Calculated properties

1. zero-bias junction of FE Hf<sub>0.5</sub>Zr<sub>0.5</sub>O<sub>2</sub>(001) (Pca2_1) with N-terminated TiN(111) on both sides, 8 cation planes thick, ordered alloy, rock-salt TiN strained to fit the film, abrupt single-domain model, polarization counted from cubic fluorite: PBEsol with a finer k-mesh on r2SCAN+rVV10 geometries (remark: the same calculation in HSE06 missed its lab check; an electrode reconstructed) E<sub>C</sub> − E<sub>F</sub> at the interface that the polarisation points away from 2.42 eV, n-type SBH (polarization into the interface) 3.87 eV, φ<sub>Bp</sub> at the interface where P points from the electrode into the film 1.66 eV, p-type Schottky barrier with polarisation pointing towards the interface 0.21 eV